{"formula": "m-HfO2", "case": "(S_O–H_i) defect complex", "xc": "HSE06", "remark": "S_O–H_i(+7) is lower with its parts further apart; S_O–H_i(+7) may not be converged; a level of S_O–H_i may be missing", "metastable charge-state transition level (7+/6+) referenced to the VBM [eV]": 1.39, "metastable charge-state transition level (7+/6+) under the CBM [eV]": 4.29}